Computed values

At the r2SCAN meta-GGA level, the (100) surface of TlHBr2 in I4/mcm (14.7 Å film) shows an electron affinity (EA) of 3.3 eV. According to DFT (PBEsol), the (100) surface of CaTl2Br4 in No. 12 (12.2 Å film) has a computed E_g^dir of 3.365 eV.